monoclinic Rb2NiAuO4 in Cm
functional: r2SCAN+U
theoretical band gap: 1.36 eV

monoclinic C14H11N3O4 in P2_1
functional: r2SCAN+rVV10
theoretical band gap: 2.24 eV

monoclinic La5YS6 in C2/m
functional: hybrid DFT (HSE06)
theoretical band gap: 0.00 eV

YAlCO in P63mc
functional: GW (G0W0 from r2SCAN)
theoretical band gap: 2.53 eV

AgCuZnF6 in P-31c
functional: hybrid DFT (HSE06)
theoretical band gap: 1.22 eV

monoclinic In3CrZr3S8 in P2_1/m
functional: hybrid DFT (HSE06)
theoretical band gap: 0.00 eV

cubic ZrPdCuZn in F-43m
functional: DFT (r2SCAN)
theoretical band gap: 0.00 eV

monoclinic CaPtGaSn in C2/m
functional: DFT (r2SCAN)
theoretical band gap: 0.00 eV

monoclinic Rb4K2Fe2O5 in C2/m
functional: hybrid DFT (HSE06)
theoretical band gap: 2.66 eV

orthorhombic Bi3CoO7 in Ama2
functional: r2SCAN+U
theoretical band gap: 0.67 eV

rhombohedral SrHfBi2 in R-3m
functional: r2SCAN+rVV10
theoretical band gap: 0.00 eV

rhombohedral HgZnO2 in R-3m
functional: hybrid DFT (HSE06)
theoretical band gap: 2.23 eV

orthorhombic La7AsN5 in Cmcm
functional: hybrid DFT (HSE06)
theoretical band gap: 0.00 eV

orthorhombic C6H5N3O2 in P2_12_12_1
functional: hybrid DFT (HSE06)
theoretical band gap: 2.61 eV

triclinic Y2CuGe4O12 in P-1
functional: DFT (r2SCAN)
theoretical band gap: 1.93 eV

orthorhombic BaYScO4 in Pnma
functional: hybrid DFT (HSE06)
theoretical band gap: 5.28 eV

monoclinic Pd6Ag2Sn in C2/m
functional: DFT (r2SCAN)
theoretical band gap: 0.00 eV

3C-AlN
functional: GW (G0W0 from r2SCAN)
theoretical band gap: 5.35 eV
measured: band gap = 5.4 eV (zincblende, 298 K)

NH4H2PO2 in Cmme
functional: hybrid DFT (HSE06)
theoretical band gap: 6.64 eV

tetragonal Sr2Ir4Sn3Ge in P-4m2
functional: hybrid DFT (HSE06)
theoretical band gap: 0.00 eV

monoclinic Ca8Mn3N8 in C2/m
functional: hybrid DFT (HSE06)
theoretical band gap: 0.00 eV

Ba3CaU2S9 in P-3m1
functional: hybrid DFT (HSE06)
theoretical band gap: 2.13 eV

monoclinic CsNaCeO3 in P2_1/m
functional: hybrid DFT (HSE06)
theoretical band gap: 4.17 eV

Ag2HfTi2S6 in P-31m
functional: hybrid DFT (HSE06)
theoretical band gap: 0.73 eV

monoclinic In2GeTe6 in C2/c
functional: hybrid DFT (HSE06)
theoretical band gap: 1.25 eV

LiFe2I2Br6 in P-1
functional: hybrid DFT (HSE06)
theoretical band gap: 1.13 eV

rhombohedral LiPuS2 in R-3m
functional: hybrid DFT (HSE06)
theoretical band gap: 1.34 eV

rhombohedral Ba2RhTeO6 in R-3m
functional: hybrid DFT (HSE06)
theoretical band gap: 1.47 eV

monoclinic U2Pu3NbN6 in C2/m
functional: hybrid DFT (HSE06)
theoretical band gap: 0.00 eV

monoclinic Bi2ZnF8 in C2/m
functional: hybrid DFT (HSE06)
theoretical band gap: 6.06 eV

rhombohedral LiAgMn2Br6 in R3
functional: hybrid DFT (HSE06)
theoretical band gap: 4.08 eV

monoclinic CaGeSi in P2/m
functional: hybrid DFT (HSE06)
theoretical band gap: 0.00 eV